We ran MACE-MPA-0 (machine-learned potential) on trigonal ordered Sn1.5Si1.5C (space group P3m1) (remark: without LO-TO splitting) and found that its top optical phonon is 662 cm⁻¹.
We ran DFT (PBEsol) on tetragonal WRu2Ni (space group P4/mmm) (remark: without LO-TO splitting) and found that its top optical phonon is 235 cm⁻¹.
When tetragonal MnCoLi2 (space group P4/mmm) is calculated with r2SCAN meta-GGA (remark: doubtful; without LO-TO splitting), the top optical phonon is 464 cm⁻¹.
We ran DFT (PBEsol) on PbFCl-type BaFCl (remark: without LO-TO splitting) and found that its top optical phonon is 284 cm⁻¹.
We ran rVV10 on monoclinic C10H2Cl2O2S2 (space group P21/c) (at 8 GPa) (remark: without LO-TO splitting) and found that its top optical phonon is 3249 cm⁻¹.
We ran PET-OMat-S (machine-learned potential) on orthorhombic CaLaGaPb (space group Amm2) (remark: without LO-TO splitting) and found that its top optical phonon is 159 cm⁻¹.
We ran EAM (force field) on Ti8Co3Ag (space group P4/mmm) (remark: without LO-TO splitting) and found that its top optical phonon is 293 cm⁻¹.
When cubic Pd7Cd (space group Fm-3m) is calculated with DFT (PBEsol) (remark: without LO-TO splitting), the top optical phonon is 229 cm⁻¹.
We ran SevenNet-0 (machine-learned potential) on tetragonal ReRu2Sb (space group I4/mmm) (remark: without LO-TO splitting) and found that its top optical phonon is 117 cm⁻¹.
We ran DFT (PBEsol) on MgGa2SnN4 (space group Pmm2) (remark: without LO-TO splitting) and found that its top optical phonon is 677 cm⁻¹.
We ran HSE06+D3(BJ) on Zr3Se2Te4 (space group P-3m1) (remark: without LO-TO splitting) and found that its top optical phonon is 262 cm⁻¹.
We ran SevenNet-0 (machine-learned potential) on hexagonal Zr3Nb3Ge2Si (space group P-62m) (remark: without LO-TO splitting) and found that its top optical phonon is 396 cm⁻¹.